Calculated properties

Task: estimate the r2SCAN result for tetragonal Ba2Pt3InSn4 in P-4m2.
Answer: nearest neighbours (Pt–Sn) 2.69 Å, nearest neighbours (In–Sn) 2.86 Å and nearest neighbours (Ba–Sn) 3.58 Å

Task: estimate the r2SCAN result for monoclinic CoRhIr2 in Cm.
Answer: nearest neighbours (Co–Rh) 2.64 Å, nearest neighbours (Rh–Ir) 2.64 Å and nearest neighbours (Ir–Ir) 2.65 Å

Q: What does r2SCAN give for tetragonal Li2BaBe4O6 in P4/ncc?
A: The nearest neighbours (Be–O) is 1.61 Å, the nearest neighbours (Li–O) is 1.96 Å and the nearest neighbours (Ba–O) is 2.77 Å.

Task: estimate the r2SCAN result for orthorhombic EuPtIn4 in Cmcm.
Answer: nearest neighbours (Pt–In) 2.68 Å, nearest neighbours (In–In) 3.00 Å and nearest neighbours (Eu–In) 3.25 Å